Computed values

## Pd7In3 [C2/m]
MGGAC results
electronic density of states near the Fermi level (within about 0.2 eV): 0.278 states/eV per atom

## HfTa4Si3(100) [I4/mcm], t_film = 10.0 Å
DFT-PBEsol results
electronic density of states near the Fermi level (within about 0.2 eV): 0.688 states/eV per atom

## CdZn5SSe5 [Cm], neutral Zn interstitial, 36-atom cell, from the pure elements
DFT-PBEsol results
E_form: 2.2 eV

## PtB (platinum monoboride) [P-3m1], (11-20) facet, t_film = 4.6 Å
HISS+SOC results
remark: doubtful: it includes the strain energy of another functional's geometry
surface energy per unit area: 2.1 J m⁻²

## Ga3PAsSb [P-4m2], Se substituting for As, 1 in 4
SevenNet-0 (machine-learned potential) results
substitution energy E_sub: -0.3 eV

## Ti4GeC2Bi [P-6m2], neutral Ti-on-Bi antisite defect (TiBi), supercell size: 32 atoms, reference: pure elements
WC results
remark: doubtful: it includes the strain energy of another functional's geometry
E_form: 0.0 eV

## Ga6Te4SeS [Cm], sheet, 2 layers
N12 results
remark: doubtful
electron affinity (EA): 3.6 eV

## FeCoGa(100) [I4mm], t_film = 7.1 Å
BEEF-vdW results
electronic density of states near the Fermi level (within about 0.2 eV): 0.928 states/eV per atom
spin polarization near E_F: -59.90 %
largest on-site spin moment: 2.720 Bohr magnetons

## Ba2Rh [P-3m1], neutral Rh monovacancy (VRh), 27-atom supercell, Ba-rich conditions
PET-OMat-S (machine-learned potential) results
E_form: -0.7 eV

## Ni2AgIn2(0001) [P-3m1], t_film = 10.4 Å
DFT-r2SCAN results
E_vac − E_F: 4.3 eV

## TiNbGaC [P63mc]
DFT-r2SCAN results
electronic density of states near the Fermi level (within about 0.4 eV): 0.319 states/eV per atom

## MgCdO2 [I-42d], neutral Mg monovacancy (VMg), 32 atoms per supercell
DFT-r2SCAN results
calculated occupied-unoccupied gap: 0.187 eV

## Hf3PtS8, neutral S monovacancy (VS) (site 1 of 4) in a sheet, supercell size: 36 atoms, reference: pure elements
DFT-HSE06 results
E_form: 1.9 eV

## Ba2Se3 [I41md]
DFT-PBEsol results
volume: 31 Å3/atom

## Ta5Ni8 [R-3m], (10-11) surface, 12.2 Å film
DFT-r2SCAN results
electronic density of states near the Fermi level (within about 0.2 eV): 0.889 states/eV per atom

## Cd2ZnS3 [P6_3mc], substitutional Hg impurity at the Zn site (HgZn), site fraction 1/6
DFT-PBEsol results
substitution energy E_sub: 1.0 eV

## CsRbH2Br2Cl2 [C2]
DFT-HSE06 results
formation energy from the elements: -1.3 eV atom⁻¹

## La5As3PSb [Cm]
DFT-r2SCAN results
remark: doubtful: it includes the strain energy of another functional's geometry
mixing enthalpy with respect to C2/m La5P4Sb and C2/m La5As4Sb: 1.782 meV/atom

## filled skutterudite BaPt4Ge12
HISS results
electronic density of states near the Fermi level (within about 0.4 eV): 0.418 states/eV per atom

## Co2Pd2Ni(110) [I4mm], t_film = 7.4 Å
DFT-r2SCAN results
net magnetic moment μ: 1.1 μ_B/atom

## NaBiF6 [R-3]
DSH results
calculated occupied-unoccupied gap: 9.300 eV

## AsS2 [P2_1], substitutional Co impurity at the S site (CoS) (site 3 of 8), site fraction 1/16
DFT-r2SCAN results
calculated largest eigenvalue gap in the neighborhood of the Fermi level: 0.807 eV
calculated occupied-unoccupied gap: 0.807 eV

## Pt4NiCu5, (100)-oriented film, approximately 13 Å thick, indexed in the ordered unit cell, with Ru on the outermost Cu sites
DFT-r2SCAN results
electronic density of states near the Fermi level (within about 0.2 eV): 0.698 states/eV per atom
spin polarization near E_F: -23.42 %
largest on-site spin moment: 2.163 Bohr magnetons

## Sc4Pd2NiZn [R-3m], (11-20) surface, 4.6 Å film
DFT-HSE06 results
remark: doubtful: it includes the strain energy of another functional's geometry
surface energy per unit area: 1.2 J m⁻²

## Zr3S [Cmcm]
DFT-PBEsol results
formation energy from the elements: -0.9 eV atom⁻¹

## Rh8Al [I4/mmm]
r2SCAN+D3(BJ) results
calculated band-gap energy: 0.0 eV

## InAlCl6 [C2], 2D form, 1-layer-thick film
PBEsol+D3 results
ionisation energy: 7.7 eV

## ZnGaAsS(11-20) [R3m], t_film = 17.6 Å
DFT-r2SCAN results
surface energy per unit area: 0.6 J m⁻²

## K2CuO2, (110)-oriented film, film thickness ~11 Å, plane indexed on the ordered lattice
DFT-PBEsol results
a-axis lattice constant: 5.471 Å
b-axis lattice constant: 12.87 Å
⟨d_NN⟩: 2.101 Å
vertical distance between the top and bottom atoms: 8.162 Å

## Cu6InO8Cl [Fm-3m], neutral interstitial H (H_i), 32 atoms per supercell
DFT-r2SCAN results
electronic density of states near the Fermi level (within about 0.4 eV): 0.436 states/eV per atom

## SbH4Br [P4/nmm]
r2SCAN+D3(BJ) results
B_0: 20 GPa

## CoAlGe(100) [P4/nmm], t_film = 7.8 Å
DFT-r2SCAN results
surface energy per unit area: 1.6 J m⁻²